Relaxed structures from a DFT study of one F atom on free-standing monolayer h-BN with a 21.8° tilt boundary of pentagons and heptagons, with B-B bonds; the relaxed defect's two sides differ

They can include metastable forms, forms that only their symmetry keeps from distorting, and reference structures, such as a clean host or a free molecule. Many lattices were held, and may come from another functional. Learned potentials proposed many of the starting structures, and made any amorphous part.

A sheet (48 B, 1 F and 48 N atoms, net moment 1 μB), relaxed in r2SCAN+rVV10:
97
Lattice="13.2462 0 0 0 19.3225 0 0 0 14" pbc="T T F"
N 3.4 9.669 5.076
N 10.022 9.668 5.07
B 4.262 8.56 5.189
B 10.885 8.561 5.201
N 5.635 8.952 5.249
N 12.259 8.953 5.248
N 12.26 10.385 5.242
B 4.262 10.777 5.223
B 10.886 10.778 5.193
B 2.004 9.669 5.329
B 8.628 9.669 5.334
N 5.634 10.382 5.27
N 3.771 7.263 5.389
N 10.393 7.27 5.426
N 10.396 12.068 5.416
B 2.345 7.134 5.527
B 0.029 7.979 5.456
B 6.651 7.981 5.472
N 1.438 8.298 5.462
N 8.06 8.304 5.489
N 1.438 11.033 5.496
N 8.062 11.03 5.492
B 0.03 11.358 5.477
B 6.652 11.352 5.497
N 3.771 12.065 5.462
N 6.156 6.599 5.648
N 12.78 6.595 5.635
B 8.968 7.143 5.577
B 2.346 12.197 5.601
B 8.971 12.193 5.578
B 4.745 6.249 5.654
B 11.367 6.253 5.681
N 6.157 12.727 5.701
N 12.785 12.739 5.664
B 4.745 13.075 5.742
B 11.372 13.081 5.692
B 0.464 5.511 5.834
N 1.876 5.785 5.768
N 4.264 4.921 5.94
B 7.087 5.526 5.901
N 8.499 5.805 5.856
N 1.879 13.535 5.884
N 8.502 13.526 5.869
B 0.468 13.819 5.917
B 7.089 13.801 5.943
B 2.829 4.712 5.973
N 10.886 4.934 6.001
N 10.892 14.395 6.019
N 13.24 4.158 6.095
B 9.45 4.737 6.091
N 4.264 14.389 6.077
B 9.458 14.592 6.107
B 5.216 3.863 6.205
B 11.832 3.862 6.215
N 6.619 4.181 6.186
B 2.829 14.602 6.152
N 6.62 15.14 6.246
N 0.004 15.167 6.198
B 0.928 3.094 6.32
N 2.349 3.382 6.263
B 5.213 15.452 6.322
B 11.842 15.46 6.269
N 4.753 2.517 6.489
B 7.551 3.131 6.499
N 8.971 3.432 6.459
N 2.354 15.904 6.542
N 8.979 15.894 6.482
B 7.559 16.186 6.541
N 0.437 1.728 6.617
B 3.328 2.369 6.564
N 11.37 2.532 6.553
B 0.933 16.217 6.551
N 4.75 16.787 6.64
N 11.376 16.789 6.594
B 5.663 1.384 6.746
B 12.261 1.376 6.716
N 7.068 1.782 6.814
B 9.944 2.411 6.76
B 9.952 16.915 6.784
B 5.673 17.912 6.82
B 12.292 17.915 6.833
N 11.727 -0.002 6.935
B 3.325 16.92 6.881
N 0.447 17.545 6.933
N 7.079 17.532 6.856
N 5.121 19.309 6.929
B 1.469 0.849 6.953
N 2.843 1.11 6.989
B 10.292 0 7.192
B 8.064 0.83 7.177
N 9.463 1.181 7.239
B 8.069 18.493 7.197
B 3.683 19.275 7.172
N 9.467 18.145 7.267
N 2.876 18.127 7.461
B 1.419 18.38 7.656
F 1.033 18.813 8.93

A sheet (48 B, 1 F and 48 N atoms, net moment 1 μB), relaxed in r2SCAN+rVV10:
97
Lattice="13.2462 0 0 0 19.3225 0 0 0 14" pbc="T T F"
N 3.388 9.659 5.11
N 10.018 9.66 5.102
B 4.249 10.771 5.235
B 4.248 8.554 5.277
B 10.871 8.556 5.289
N 5.628 8.955 5.321
N 5.63 10.37 5.294
B 10.872 10.768 5.272
N 12.256 8.962 5.376
B 2.002 9.664 5.421
B 8.622 9.663 5.387
N 12.257 10.362 5.368
N 8.057 11.021 5.548
B 6.65 11.349 5.537
N 10.395 12.047 5.527
N 3.768 12.055 5.479
N 3.764 7.277 5.56
N 10.392 7.279 5.562
B 0.033 7.978 5.634
B 6.647 7.98 5.576
N 1.433 8.308 5.62
N 8.055 8.307 5.571
N 1.437 11.019 5.589
B 0.035 11.35 5.609
B 2.342 7.143 5.732
B 8.962 7.145 5.7
B 2.346 12.19 5.669
B 8.966 12.184 5.667
N 6.158 12.716 5.732
N 6.152 6.617 5.801
N 12.782 12.703 5.825
B 4.746 13.069 5.766
B 4.74 6.265 5.851
B 11.366 6.271 5.883
N 12.778 6.622 5.858
B 11.369 13.057 5.851
N 8.495 5.824 6.009
N 1.88 13.507 5.986
N 8.5 13.506 5.971
B 7.09 13.792 6.005
B 0.463 5.539 6.128
B 7.083 5.54 6.062
N 1.873 5.824 6.053
B 0.468 13.79 6.097
N 4.271 14.375 6.104
N 4.26 4.961 6.196
N 10.885 4.97 6.226
N 10.89 14.352 6.205
B 2.834 14.583 6.213
B 2.825 4.75 6.291
B 9.448 4.758 6.276
B 9.453 14.571 6.257
N 6.625 15.126 6.296
B 5.212 3.888 6.425
N 6.616 4.206 6.356
N 13.242 4.212 6.441
N 0.003 15.1 6.447
B 5.222 15.443 6.352
B 11.835 3.897 6.496
B 11.841 15.419 6.524
B 7.551 3.148 6.643
N 8.969 3.458 6.625
N 2.365 15.875 6.593
N 8.972 15.867 6.621
B 7.559 16.177 6.618
N 4.75 2.554 6.715
B 0.926 3.142 6.731
N 2.349 3.451 6.657
B 0.939 16.177 6.724
N 4.764 16.776 6.659
N 11.37 2.574 6.799
B 5.664 1.407 6.879
N 7.067 1.797 6.915
B 3.324 2.416 6.909
B 9.944 2.429 6.92
N 11.367 16.712 6.89
B 3.337 16.906 6.857
N 7.076 17.529 6.905
B 5.672 17.921 6.855
N 5.126 0.003 6.998
B 12.272 1.399 7.012
N 0.448 1.801 7.043
B 9.957 16.88 6.964
N 0.48 17.493 7.079
B 3.686 -0.002 7.244
N 11.734 0.041 7.153
B 8.061 0.827 7.231
B 8.071 18.494 7.238
B 10.314 0.013 7.308
B 1.443 0.82 7.327
N 2.851 1.171 7.338
N 9.448 1.179 7.311
N 2.87 18.147 7.302
N 9.463 18.148 7.337
B 1.455 18.471 7.324
B 12.291 17.847 7.477
F 12.19 17.749 8.898

A sheet (48 B, 1 F and 48 N atoms, net moment 1 μB), relaxed in r2SCAN+rVV10:
97
Lattice="13.2462 0 0 0 19.3225 0 0 0 14" pbc="T T F"
N 3.394 9.657 4.972
N 10.019 9.656 4.998
B 4.256 8.55 5.126
B 4.256 10.767 5.095
B 10.874 10.767 5.135
B 10.874 8.55 5.165
N 5.632 8.947 5.177
N 12.256 8.956 5.232
N 5.632 10.371 5.158
N 12.256 10.363 5.214
B 2.005 9.66 5.258
B 8.621 9.659 5.26
N 3.77 12.058 5.318
N 3.769 7.266 5.382
N 10.394 7.268 5.415
B 6.649 7.974 5.424
N 1.436 8.3 5.443
N 8.058 8.298 5.433
N 1.437 11.023 5.41
N 8.058 11.025 5.4
B 6.649 11.35 5.383
B 0.034 11.352 5.422
N 10.394 12.056 5.353
B 2.346 7.133 5.542
B 8.964 7.132 5.547
B 0.034 7.971 5.462
B 2.346 12.192 5.483
B 8.964 12.193 5.487
N 6.157 6.603 5.629
N 6.158 12.725 5.56
N 12.78 12.719 5.603
B 4.746 13.074 5.591
B 11.368 13.076 5.628
B 4.746 6.254 5.665
B 11.368 6.251 5.701
N 12.78 6.607 5.669
N 8.501 13.529 5.747
N 1.875 5.807 5.842
N 8.5 5.8 5.828
N 1.876 13.522 5.766
B 0.465 13.806 5.839
B 7.089 13.808 5.798
B 0.465 5.522 5.913
B 7.089 5.522 5.878
N 4.266 14.386 5.912
N 10.889 14.391 5.937
N 4.266 4.944 5.996
N 10.889 4.939 6.023
B 2.83 14.594 5.997
B 9.452 14.606 5.986
B 2.83 4.736 6.079
B 9.451 4.723 6.074
N 6.622 15.147 6.079
N 13.243 15.14 6.131
B 5.217 3.875 6.233
N 6.622 4.184 6.164
N 13.242 4.188 6.208
B 5.217 15.455 6.154
B 11.837 15.466 6.203
B 11.836 3.862 6.281
N 8.977 15.916 6.321
N 2.354 3.435 6.438
N 8.977 3.414 6.413
N 2.354 15.894 6.361
B 0.932 16.199 6.421
B 7.555 16.207 6.375
N 4.754 2.542 6.535
B 0.932 3.127 6.489
B 7.555 3.123 6.457
N 4.754 16.785 6.472
N 11.374 16.791 6.531
N 11.373 2.534 6.599
B 5.667 1.398 6.716
B 3.33 2.409 6.723
B 3.33 16.914 6.662
B 9.947 16.938 6.676
N 0.456 17.539 6.737
N 7.072 17.546 6.697
B 5.666 17.926 6.676
B 12.287 17.958 6.738
N 5.115 -0.002 6.843
B 12.287 1.362 6.774
N 0.456 1.782 6.781
N 7.072 1.78 6.758
B 9.946 2.385 6.754
N 11.766 19.32 6.922
B 1.449 0.824 7.114
B 8.065 0.821 7.139
N 2.851 18.14 7.144
B 1.449 18.49 7.091
B 8.064 18.495 7.102
B 3.68 19.319 7.095
N 2.852 1.173 7.178
N 9.451 18.143 7.204
N 9.452 1.172 7.263
B 10.358 19.307 7.623
F 10.572 19.265 9.028

A sheet (48 B, 1 F and 48 N atoms, net moment 1 μB), relaxed in r2SCAN+rVV10:
97
Lattice="13.2462 0 0 0 19.3225 0 0 0 14" pbc="T T F"
N 3.389 9.661 5.237
N 10.012 9.661 5.229
B 4.251 8.553 5.367
B 10.875 8.553 5.36
N 5.624 8.946 5.416
N 12.249 8.946 5.407
N 5.624 10.377 5.415
N 12.249 10.377 5.406
B 4.251 10.77 5.367
B 10.875 10.77 5.358
B 1.994 9.661 5.499
B 8.618 9.662 5.497
N 3.76 7.261 5.593
N 10.384 7.263 5.594
B 0.018 7.975 5.641
B 6.641 7.977 5.648
B 0.018 11.348 5.641
B 6.641 11.347 5.646
N 3.76 12.062 5.593
N 10.384 12.06 5.59
B 2.335 7.132 5.742
N 1.428 8.296 5.653
N 8.05 8.299 5.657
N 1.428 11.027 5.654
N 8.05 11.024 5.655
B 2.335 12.191 5.743
B 8.959 12.186 5.746
N 6.146 6.598 5.842
N 12.771 6.596 5.836
B 8.959 7.138 5.75
N 6.146 12.725 5.84
N 12.771 12.727 5.834
B 4.734 6.25 5.87
B 11.358 6.252 5.873
B 4.734 13.074 5.869
B 11.358 13.071 5.869
N 1.867 5.793 6.019
N 8.49 5.803 6.041
N 1.867 13.53 6.021
N 8.489 13.52 6.036
B 0.455 5.518 6.076
B 7.078 5.526 6.096
B 0.455 13.805 6.078
B 7.077 13.798 6.092
N 4.254 4.931 6.191
N 10.877 4.938 6.206
N 4.253 14.392 6.192
N 10.878 14.385 6.202
B 2.819 4.723 6.261
B 9.442 4.738 6.286
B 2.818 14.599 6.265
B 9.442 14.586 6.282
B 5.205 3.87 6.446
N 6.61 4.184 6.392
N 13.232 4.174 6.368
N 6.609 15.139 6.389
N 13.233 15.148 6.371
B 5.204 15.453 6.446
B 11.826 3.873 6.452
B 11.826 15.45 6.452
N 2.342 3.414 6.627
N 2.342 15.907 6.634
B 0.918 3.123 6.678
B 7.544 3.136 6.7
N 8.964 3.433 6.657
N 8.964 15.89 6.653
B 0.918 16.199 6.685
B 7.544 16.187 6.697
N 4.743 2.532 6.758
N 11.361 2.541 6.78
N 4.743 16.791 6.76
N 11.361 16.781 6.78
B 3.32 2.4 6.947
B 5.657 1.399 6.973
B 12.267 1.403 6.996
N 0.427 1.787 7.036
N 7.063 1.787 7.014
B 9.935 2.413 6.962
B 3.32 16.922 6.955
B 9.936 16.91 6.96
N 0.427 17.533 7.048
N 7.064 17.535 7.012
B 5.657 17.922 6.973
B 12.268 17.918 7
N 5.113 0 7.134
N 11.721 0 7.142
B 3.681 -0.001 7.408
B 10.282 0 7.377
B 8.055 0.83 7.363
N 9.453 1.179 7.433
N 9.453 18.143 7.432
B 8.055 18.493 7.362
B 1.447 0.901 7.48
N 2.858 1.179 7.48
N 2.859 18.141 7.493
B 1.445 18.42 7.502
F 1.037 19.316 8.771

A sheet (48 B, 1 F and 48 N atoms, net moment 1 μB), relaxed in r2SCAN+rVV10:
97
Lattice="13.2462 0 0 0 19.3225 0 0 0 14" pbc="T T F"
N 10.013 9.661 5.844
F 12.477 18.214 5.82
N 3.394 9.662 5.851
B 4.252 8.552 5.998
B 10.87 8.555 6.014
B 4.253 10.769 6.019
B 10.87 10.768 6.005
N 5.631 8.952 6.065
N 12.253 8.959 6.089
B 2.004 9.662 6.144
B 8.622 9.661 6.144
N 5.633 10.367 6.079
N 12.255 10.364 6.082
N 3.768 7.267 6.247
N 10.389 7.277 6.283
B 0.032 7.975 6.329
B 6.648 7.974 6.318
N 1.435 8.302 6.312
N 8.054 8.304 6.324
N 1.437 11.017 6.327
N 8.058 11.018 6.325
B 0.033 11.349 6.328
B 6.651 11.344 6.334
N 3.772 12.049 6.29
N 10.391 12.047 6.268
B 2.344 7.133 6.411
B 8.961 7.142 6.441
B 2.346 12.184 6.447
B 8.965 12.181 6.435
B 4.742 6.254 6.549
N 6.154 6.607 6.526
N 12.778 6.616 6.548
N 12.782 12.708 6.534
B 11.364 6.269 6.596
N 6.158 12.706 6.56
B 4.746 13.058 6.602
B 11.369 13.057 6.571
N 1.875 5.809 6.716
B 0.464 5.532 6.798
B 7.083 5.533 6.808
N 8.494 5.821 6.76
N 1.88 13.503 6.767
N 8.499 13.502 6.754
B 0.468 13.795 6.809
B 7.089 13.784 6.827
N 4.264 4.946 6.888
N 10.889 14.356 6.917
B 2.827 4.735 6.961
B 9.447 4.757 7.037
N 10.883 4.974 6.961
N 4.271 14.359 6.963
B 2.832 14.57 7.046
B 9.453 14.573 7.003
N 6.617 4.2 7.116
N 13.242 4.206 7.111
N 0.004 15.12 7.098
N 6.623 15.116 7.142
B 11.841 15.44 7.133
B 5.213 3.878 7.157
B 11.835 3.904 7.213
B 5.219 15.429 7.218
B 12.336 17.996 7.228
N 2.352 3.434 7.321
B 0.928 3.133 7.382
B 7.55 3.149 7.441
N 8.968 3.463 7.421
N 2.361 15.859 7.44
N 8.977 15.87 7.376
B 0.935 16.181 7.446
B 7.562 16.173 7.428
N 11.367 16.765 7.385
N 4.752 2.542 7.461
N 11.367 2.59 7.546
N 4.758 16.761 7.538
B 3.321 2.403 7.614
B 9.968 16.907 7.61
B 5.664 1.4 7.678
B 12.271 1.42 7.675
N 0.447 1.795 7.682
N 7.071 1.798 7.739
B 9.946 2.44 7.722
B 3.328 16.893 7.732
N 0.464 17.51 7.749
N 7.08 17.528 7.723
B 5.669 17.912 7.703
N 11.734 0.057 7.797
N 5.118 19.317 7.825
B 10.33 0.023 8.049
B 1.43 0.816 8.013
N 9.483 18.159 8.044
B 8.082 18.497 8.026
B 8.075 0.835 8.066
N 2.836 1.166 8.059
B 1.429 18.473 8.088
B 3.67 19.311 8.058
N 9.466 1.193 8.157
N 2.851 18.134 8.18

A sheet (48 B, 1 F and 48 N atoms, net moment 1 μB), relaxed in r2SCAN+rVV10:
97
Lattice="13.2462 0 0 0 19.3225 0 0 0 14" pbc="T T F"
F 1.118 0.09 5.762
N 3.396 9.627 6.091
N 10.024 9.629 6.064
B 10.888 8.53 6.25
N 5.635 10.349 6.228
B 4.261 10.74 6.169
B 10.887 10.74 6.179
B 4.259 8.531 6.29
N 5.633 8.922 6.304
N 12.262 8.923 6.298
B 8.632 9.637 6.348
N 12.261 10.351 6.251
B 2.007 9.643 6.387
N 3.771 12.034 6.364
N 10.395 12.03 6.395
N 10.396 7.253 6.542
N 1.44 11.004 6.496
N 8.061 10.996 6.479
B 0.03 11.324 6.474
B 6.652 11.319 6.453
B 2.348 12.167 6.532
N 3.767 7.264 6.623
B 0.029 7.973 6.608
B 6.652 7.969 6.581
N 1.438 8.295 6.629
N 8.062 8.286 6.559
B 8.971 12.156 6.553
N 6.158 12.697 6.62
N 12.782 12.701 6.638
B 4.747 13.049 6.622
B 8.97 7.133 6.696
B 11.37 13.042 6.666
B 2.345 7.146 6.794
N 1.879 13.509 6.763
N 8.501 13.49 6.83
B 0.468 13.787 6.83
B 4.743 6.269 6.937
B 11.37 6.262 6.879
N 6.155 6.607 6.855
N 12.782 6.607 6.866
B 7.089 13.77 6.872
N 4.266 14.377 6.886
B 2.83 14.595 6.893
B 1.426 18.611 6.87
N 8.5 5.811 7.03
N 10.89 14.357 6.98
N 2.351 15.94 7.03
B 7.088 5.54 7.112
B 9.455 14.556 7.058
N -0.001 15.137 7.065
N 6.62 15.113 7.145
B 5.216 15.441 7.127
B 0.927 16.239 7.126
B 3.331 16.993 7.118
N 2.863 18.315 7.054
N 10.888 4.956 7.234
B 0.465 5.553 7.186
N 1.877 5.829 7.161
B 11.841 15.433 7.17
N 0.429 17.609 7.237
B 9.452 4.75 7.284
N 4.262 4.97 7.329
N 4.755 16.802 7.305
N 6.618 4.205 7.424
B 2.829 4.771 7.428
N 8.977 15.863 7.404
B 7.557 16.164 7.429
B 5.215 3.901 7.519
B 11.835 3.896 7.486
N 13.241 4.215 7.495
N 11.379 16.769 7.472
B 12.285 17.931 7.513
B 3.676 0.006 7.62
N 8.972 3.442 7.626
B 5.674 17.92 7.565
N 11.37 2.548 7.714
B 7.554 3.142 7.663
B 9.956 16.886 7.676
N 7.072 17.519 7.705
N 5.132 19.32 7.704
B 5.67 1.394 7.805
B 12.265 1.394 7.822
N 4.751 2.552 7.766
B 0.925 3.164 7.78
N 2.35 3.458 7.793
N 11.73 19.313 7.815
N 7.074 1.78 7.888
B 3.331 2.412 7.936
B 9.943 2.407 7.865
B 1.475 0.868 7.98
N 0.426 1.786 7.971
B 8.067 0.799 8.15
N 2.85 1.086 8.124
N 9.466 18.122 8.121
B 8.066 18.467 8.068
B 10.297 19.296 8.096
N 9.465 1.143 8.238

A sheet (48 B, 1 F and 48 N atoms, net moment 1 μB), relaxed in r2SCAN+rVV10:
97
Lattice="13.2462 0 0 0 19.3225 0 0 0 14" pbc="T T F"
F 10.217 19.29 5.849
N 3.393 9.662 5.895
N 10.018 9.662 5.881
B 4.256 8.554 6.041
B 4.255 10.77 6.043
B 10.875 8.557 6.058
N 5.631 8.951 6.087
N 12.258 8.96 6.137
N 5.631 10.374 6.087
N 12.259 10.365 6.138
B 10.875 10.768 6.057
B 2.009 9.662 6.205
B 8.624 9.663 6.179
N 3.769 7.273 6.314
N 10.394 7.282 6.338
N 10.394 12.043 6.337
N 3.769 12.051 6.318
B 0.036 7.982 6.396
B 6.647 7.985 6.357
N 1.438 8.308 6.388
N 8.056 8.311 6.362
N 1.438 11.016 6.393
N 8.057 11.014 6.362
B 0.036 11.342 6.401
B 6.647 11.34 6.356
B 2.348 7.144 6.493
B 8.964 7.155 6.494
B 2.349 12.179 6.499
B 8.964 12.17 6.492
B 4.744 6.268 6.625
N 6.154 6.62 6.588
N 12.783 6.624 6.619
N 6.154 12.705 6.587
N 12.783 12.699 6.627
B 4.744 13.056 6.63
B 11.37 6.277 6.658
B 11.37 13.047 6.66
N 1.879 5.825 6.818
N 8.497 5.841 6.829
N 1.879 13.497 6.828
N 8.497 13.484 6.826
B 0.469 5.546 6.889
B 7.086 5.555 6.879
B 0.469 13.777 6.898
B 7.086 13.77 6.878
N 4.264 4.965 6.987
N 10.891 4.979 7.017
N 10.891 14.345 7.019
N 4.265 14.358 6.995
B 2.83 4.756 7.071
B 9.451 4.781 7.096
B 9.451 14.543 7.097
B 2.83 14.567 7.082
B 5.214 3.9 7.246
B 11.845 3.9 7.248
N 0.003 4.219 7.198
N 6.617 4.225 7.193
N 0.003 15.104 7.206
N 6.617 15.1 7.195
B 5.214 15.423 7.252
B 11.845 15.423 7.254
B 10.287 19.315 7.299
N 2.354 3.458 7.444
N 4.749 2.564 7.55
N 11.384 2.564 7.494
B 0.932 3.153 7.487
B 7.551 3.168 7.474
N 8.972 3.487 7.454
N 8.973 15.836 7.464
N 2.354 15.864 7.457
B 0.933 16.169 7.497
B 7.551 16.155 7.482
N 11.384 16.759 7.504
B 9.953 2.436 7.592
N 4.75 16.759 7.556
B 9.953 16.885 7.612
N 11.787 0 7.676
B 5.66 1.417 7.719
B 12.295 1.38 7.657
N 7.06 1.816 7.733
B 3.325 2.426 7.72
B 3.325 16.897 7.729
N 7.06 17.506 7.743
B 5.661 17.906 7.724
B 12.296 17.942 7.662
N 9.449 1.153 7.771
N 0.455 1.805 7.769
N 0.456 17.518 7.776
N 9.451 18.166 7.804
N 5.119 0.001 7.851
B 8.066 0.82 7.866
B 8.067 18.501 7.881
B 3.678 0.001 8.085
B 1.444 0.832 8.077
N 2.846 1.178 8.144
B 1.445 18.492 8.082
N 2.846 18.146 8.151

A sheet (48 B, 1 F and 48 N atoms, net moment 1 μB), relaxed in r2SCAN+rVV10:
97
Lattice="13.2462 0 0 0 19.3225 0 0 0 14" pbc="T T F"
F 1.109 19.251 5.744
N 3.394 9.695 6.101
N 10.023 9.694 6.067
B 4.259 8.582 6.167
B 10.886 8.582 6.174
N 5.633 8.972 6.226
N 12.26 8.97 6.25
N 5.632 10.399 6.314
N 12.261 10.398 6.308
B 4.257 10.79 6.307
B 10.887 10.792 6.263
N 3.769 7.285 6.354
N 10.394 7.29 6.38
B 6.651 8 6.445
B 2.006 9.678 6.396
B 8.631 9.683 6.351
B 2.346 7.153 6.526
B 8.97 7.162 6.538
B 0.029 7.996 6.472
N 1.438 8.316 6.496
N 8.06 8.322 6.471
B 4.745 6.269 6.607
N 6.157 6.621 6.604
N 12.781 6.619 6.631
N 1.436 11.024 6.646
N 8.061 11.033 6.575
B 0.028 11.345 6.627
B 6.65 11.35 6.598
N 3.766 12.054 6.649
N 10.395 12.066 6.566
B 11.369 6.277 6.653
B 8.969 12.185 6.72
B 0.467 5.533 6.826
N 1.877 5.81 6.757
N 8.5 5.827 6.81
B 2.344 12.172 6.817
B 1.423 0.714 6.862
B 2.828 4.724 6.887
N 4.265 4.941 6.872
B 7.088 5.548 6.852
N 6.154 12.71 6.881
N 12.78 12.71 6.891
B 11.368 13.056 6.907
N 2.863 1.006 7.043
N 2.35 3.38 7.031
B 9.454 4.762 7.039
N 10.889 4.961 6.965
B 4.742 13.048 6.965
B 3.33 2.327 7.112
B 0.926 3.082 7.129
B 5.215 3.877 7.112
N 6.619 4.204 7.124
N 13.244 4.183 7.064
N 8.498 13.505 7.061
B 7.087 13.777 7.142
N 0.428 1.712 7.244
B 11.84 3.887 7.163
N 1.875 13.488 7.184
B 0.463 13.764 7.211
N 4.754 2.517 7.296
N 10.886 14.36 7.265
B 9.45 14.566 7.317
B 7.556 3.153 7.412
N 8.976 3.454 7.386
N 4.26 14.347 7.356
B 2.827 14.547 7.45
B 12.283 1.39 7.516
N 11.378 2.551 7.468
N 6.617 15.112 7.453
N 13.239 15.103 7.516
B 5.214 15.416 7.544
B 11.833 15.422 7.51
B 5.673 1.4 7.558
B 3.675 19.316 7.611
N 5.131 0 7.702
N 7.072 1.801 7.695
B 9.954 2.433 7.667
N 8.971 15.876 7.657
B 7.552 16.176 7.689
N 11.368 16.771 7.734
N 11.727 0.008 7.819
N 2.348 15.862 7.805
B 0.923 16.156 7.79
N 4.75 16.768 7.782
B 5.669 17.926 7.814
B 12.262 17.926 7.829
B 3.329 16.91 7.943
B 9.941 16.913 7.888
N 7.072 17.54 7.903
N 0.425 17.537 7.966
B 1.474 18.453 7.965
B 10.294 0.026 8.104
B 8.064 0.854 8.066
N 9.464 1.2 8.119
N 2.848 18.236 8.115
B 8.066 18.523 8.162
N 9.463 18.179 8.256
